Calculated properties

| Crystal | System | Method | Remark | Thermochemical threshold at 0 K [eV] |
|---|---|---|---|---|
| the gas-phase dissociative electron attachment e⁻ + AsO(OH)2 → As(OH)2⁻ + O | - | PBE0-D3(BJ)//ωB97X-D3(BJ) | not checked against measurements | 2.86 |
| CFBr2 + F⁺ + 2e⁻ channel in the electron ionization of gas-phase CF2Br2 | - | r2SCAN-D4//ωB97X-D3(BJ) | - | 22.23 |
| the gas-phase dissociative electron attachment e⁻ + C3H6 → C2H3⁻ + CH3 | parent molecule: propene | CCSD(T)//ωB97X-D3(BJ) | not checked against measurements | 3.60 |
| gas-phase dissociative ionization e⁻ + GaMeBr → GaBr⁺ + CH3 + 2 e⁻ | - | B2GP-PLYP-D3(BJ)//ωB97X-D3(BJ) | not checked against measurements | 10.38 |
| the gas-phase dissociative electron attachment e⁻ + CoFCl → CoCl⁻ + F | - | CCSD(T)//ωB97X-D3(BJ) | not checked against measurements | 3.74 |
| electron-attachment-induced cleavage of vapor-phase GaCl2(AsH3) into neutral GaCl(AsH3) and the atomic chlorine anion | - | CCSD(T)//ωB97X-D3(BJ) | not checked against measurements | -1.32 |
| gas-phase dissociative ionization e⁻ + HfF4(OMe2) → HfF3(OMe2) + F⁺ + 2 e⁻ | - | ωB97M-V//ωB97X-D3(BJ) | not checked against measurements | 24.48 |
| the gas-phase dissociative ionization e⁻ + GeF(NH2) → GeF⁺ + NH2 + 2 e⁻ | - | PBE0-D3(BJ)//ωB97X-D3(BJ) | not checked against measurements | 11.36 |
| reaction W(OH)(g) + e⁻ → W(g) + OH⁺(g) + 2e⁻ | - | B2GP-PLYP-D3(BJ)//ωB97X-D3(BJ) | not checked against measurements; includes a large, rough spin-orbit shift; a ground state's spin is unsure | 17.57 |
| electron-induced dipolar dissociation of gaseous AlCl2(AsH3) into Cl⁻ and AlCl(AsH3)⁺ | - | r2SCAN-D4//ωB97X-D3(BJ) | not checked against measurements | 7.52 |
| electron-induced dipolar dissociation of gaseous ZrCl2(NH2)2 into Cl⁻ and ZrCl(NH2)2⁺ | - | CCSD(T)//ωB97X-D3(BJ) | not checked against measurements | 8.03 |
| the gas-phase dissociative electron attachment e⁻ + MgCl(OtBu) → MgCl + OtBu⁻ | - | ωB97M-V//ωB97X-D3(BJ) | not checked against measurements | 2.38 |
| the gas-phase dissociative ionization e⁻ + TaO2I → TaO2⁺ + I + 2 e⁻ | - | B2GP-PLYP-D3(BJ)//ωB97X-D3(BJ) | not checked against measurements | 11.86 |
| gas-phase dissociative electron attachment e⁻ + TeMe(NCO) → TeMe⁻ + NCO | - | B2GP-PLYP-D3(BJ)//ωB97X-D3(BJ) | not checked against measurements | 1.06 |
| the gas-phase ion-pair formation e⁻ + S2F2 → SF⁺ + SF⁻ + e⁻ | parent molecule: disulfur difluoride | PBE0-D3(BJ)//ωB97X-D3(BJ) | not checked against measurements | 11.37 |
| CHF2CF + H⁺ + 2e⁻ channel in the electron ionization of gas-phase CHF2CHF | parent molecule: 1,2,2-trifluoroethyl radical | B2GP-PLYP-D3(BJ)//ωB97X-D3(BJ) | not checked against measurements | 17.72 |